Computed values

formula; symmetry; case; functional; result
antiperovskite manganese copper nitride; -; (100) surface; r2SCAN; surface energy 1.6 J/m2
thallium(III) oxide fluoride; Imm2, no. 44; -; HSE06; computed least direct gap 1.38 eV
Mn8FeH; I4/mmm; -; r2SCAN; "density 6.48 g/cm³; energy above competing phases 50 meV/atom; cohesive energy 3.25 eV/atom; states at Fermi level 0.56 per eV per atom"
manganese(IV) oxide; P2/m, no. 10; -; r²SCAN+U; energy above competing phases 30 meV/atom